Simulation summary

Formula & Space group & System & Theory & Remark & Result \\
\hline
Dy2O3 & Ia-3 & Zn on Dy's site, on the 8a site with 6 O neighbours at a mean 2.28 Å & r2SCAN & this charge state isn't settled & Bader charge of the Zn atom (defect charge +1) 1.44 e; Bader charge of the Zn atom (defect charge -1) 1.34 e; Bader charge of the Zn atom (defect charge -3) 0.14 e \\
orthorhombic Si$_2$CN$_4$ & Aea2, #41 & Zn replacing Si (Zn$_{\mathrm{Si}}$) & r2SCAN & this charge state isn't settled & Bader charge of the Zn atom (defect charge +2) 1.20 e; Bader charge of the Zn atom (defect charge -4) 1.22 e \\
ordered Hf$_{0.5}$Zr$_{0.5}$O$_2$ & P-1, #2 & Zn replacing Hf (Zn$_{\mathrm{Hf}}$), ordered alloy & r2SCAN & - & Bader charge of the Zn atom (defect charge 0) 1.39 e; Bader charge of the Zn atom (defect charge -2) 1.41 e \\